bare Cu(111) versus methylated amorphous SiO2 (a model of SiOCH), with 2.8 Si-CH3 and 1.4 OH per nm², initial uptake of Si2Cl6 with no inhibitor, precursor at 10 Pa by transition-state theory on optB88-vdW//r2SCAN+rVV10 (no better than guessing on published processes) (remark: r2SCAN+rVV10 missed its lab check on sticking probabilities; first steps on ideal surfaces, not a film's selectivity; one patch of a glass that a learned potential made; the limits are for a further step that takes 1 s or no time; the slab may have a lower form; this approach missed its lab check on selectivity; uptake on Cu(111) may be too low) -> lower limit of log10 r_uptake(Cu(111)) − log10 r_uptake(SiOCH) at 550 °C -0.7, upper limit of the common logarithm of the uptake rate on Cu(111) divided by that on SiOCH, 550 °C 1.5